With SevenNet-0 (machine-learned potential), we obtain for ReHf (Pm-3m, cubic) a compression modulus of 203 GPa. With DFT-HSE06, we obtain for KHS (P21/m, monoclinic) a cell volume per atom of 24 A^3/atom.